DFT results

With PET-OMat-S (machine-learned potential), we obtain for YFe2Ga2C [P4/mmm] (-3% biaxial strain in the (001) plane) a strain energy per atom of 28.76 meV atom⁻¹ and a mean in-plane normal stress in the tension-positive convention of -11.84 GPa.

Calculations on ordered MgS0.5Te0.5 [P3m1] (under 4 GPa pressure) with r2SCAN yield a calculated E_g (direct) of 2.249 eV.

Calculations on ordered CdS0.2Se0.8 [R3m] with LDA yield a θ_D from the mean sound velocity of 189.1 K.

With r2SCAN, we obtain for GaAl4As4Sb [I-4m2] an electron band mass of 0.16 m_0.